DFT results

We ran HSE on Ca3Mg (space group P63/mmc) and found that its DOS near E_F (about ±0.4 eV) is 0.842 states/eV per atom.
When Mo8NbW (space group P-1) is calculated with HSE, the computed electronic band gap is 0.00 eV.
We ran r²SCAN on YRhC2 (space group Amm2) (+1% uniaxial strain along [010]) and found that its average volume per atom is 13.4 Å3/atom.
When Li3Lu2ScTe6 (space group P-31m) is calculated with MACE-MPA-0 (machine-learned potential), the average volume per atom is 27.1 Å3/atom.
We ran GGA-PBEsol on K2Li4LaAcAs4 (space group C2/m) (+0.5% equibiaxial strain in (001)) and found that its computed minimum direct band gap is 0.997 eV.
We ran LDA on Ba4Te3O (space group Pm-3m) and found that its CBM effective mass is 0.38 m0.
When Nb3Co2Ga3 (space group P-62m) is calculated with HSE, the computed electronic band gap is 0.00 eV.
When Mg2Sn2Se3Te (space group Cm) (-3% biaxial strain in the (100) plane, other dimensions held) is calculated with HSE, the computed electronic band gap is 0.48 eV.
When Ba2SrCa (space group P4mm) is calculated with r²SCAN (remark: doubtful), the phonon-induced electrical resistivity parallel to the basal plane at 300 K is 73.94 micro-ohm cm, the phonon-limited resistivity along the c axis at 300 K is 82.51 micro-ohm cm, the EPC constant λ is 0.199 and the mean free path l_e of conduction electrons at 300 K is 9.159 nm.
We ran rVV10 on PbZnSSe (space group P63mc) (pressurized to 1 GPa) and found that its average volume per atom is 25.8 Å3/atom.
We ran r²SCAN on Ti2ZrNi4Sb4 (space group I-42m) (+1.5% shear strain between [100] and [001]) and found that its elastic strain energy is 0.875 meV per atom and its stress in shear is 0.989 GPa.
When ScPdCoIn (space group F-43m) is calculated with GAM, the bulk modulus is 101 GPa.